DFT results

NiRu8 (space group I4/mmm) / DFT (r2SCAN) / density of electronic states g(E) within roughly 0.4 eV on either side of the Fermi level 1.017 states/eV per atom
HfZr2N (space group Immm) / hybrid DFT (HSE06) / density of electronic states g(E) within roughly 0.4 eV on either side of the Fermi level 0.390 states/eV per atom
tetragonal Mn₄CrTi₃ (space group P4/mmm) / DFT-PBEsol (remark: doubtful: the average over energy may be far from the value at the Fermi level itself, and can even change the other way) / density of electronic states g(E) within roughly 0.4 eV on either side of the Fermi level 0.878 states/eV per atom
cubic Ir₂Si (space group Fm-3m), As_Si defect, 1 in 8 / DFT-PBEsol / density of electronic states g(E) within roughly 0.4 eV on either side of the Fermi level 0.756 states/eV per atom
tetragonal AlZnCuPd (space group P4mm) / HISS / density of electronic states g(E) within roughly 0.4 eV on either side of the Fermi level 0.205 states/eV per atom
monoclinic Sn₂SeSTe₂ (space group Pm) / vdW-DF3-opt2 / density of electronic states g(E) within roughly 0.4 eV on either side of the Fermi level 0.295 states/eV per atom
trigonal InRuLa (space group P31m), In_Ru⁰ defect (next to 6 In and 3 La), 27-atom cell / DFT (r2SCAN) / density of electronic states g(E) within roughly 0.4 eV on either side of the Fermi level 0.672 states/eV per atom
L12 PtFe₃, Si_Pt defect, 1 in 8 / hybrid DFT (HSE06) / density of electronic states g(E) within roughly 0.4 eV on either side of the Fermi level 0.545 states/eV per atom / spin polarization near the Fermi level -65.13 % / largest local magnetic moment (spin contribution) 3.211 μB
tetragonal GaCuY₂ (space group P4/mmm), Sn_Ga defect, 1 in 8 / AM05 / density of electronic states g(E) within roughly 0.4 eV on either side of the Fermi level 0.719 states/eV per atom
D03 Fe₃Si, Ti_Si defect, 1 in 8 / DFT (r2SCAN) (remark: doubtful) / density of electronic states g(E) within roughly 0.4 eV on either side of the Fermi level 0.747 states/eV per atom / spin polarization near the Fermi level -41.89 % / total spin magnetic moment of the cell 52.36 μB / largest local magnetic moment (spin contribution) 2.725 μB
D022 Al₃V (space group I4/mmm), Zn_Al defect (site 2 of 2), 1 in 27 / DFT (r2SCAN) / density of electronic states g(E) within roughly 0.4 eV on either side of the Fermi level 0.298 states/eV per atom
CrRh2Sn (space group I4/mmm), Bi substituting for Sn, 1 in 8 / DFT-PBEsol / density of electronic states g(E) within roughly 0.4 eV on either side of the Fermi level 0.548 states/eV per atom / spin polarization near the Fermi level -0.40 % / total spin magnetic moment of the cell 0.172 μB / largest local magnetic moment (spin contribution) 2.770 μB
orthorhombic ZnTi₄N₂ (space group Cmcm) / DFT-PBEsol / density of electronic states g(E) within roughly 0.4 eV on either side of the Fermi level 0.462 states/eV per atom
trigonal Zr₅Si₃ (space group P-31m) / AM05 / density of electronic states g(E) within roughly 0.4 eV on either side of the Fermi level 0.535 states/eV per atom
orthorhombic Sn₄Ag₃MgBa₂ (space group C222) / r2SCAN+SOC / density of electronic states g(E) within roughly 0.4 eV on either side of the Fermi level 0.400 states/eV per atom
trigonal WNb₅C₃ (space group P3m1), Ta_W defect, 1 in 4 / HSE12s / density of electronic states g(E) within roughly 0.4 eV on either side of the Fermi level 0.298 states/eV per atom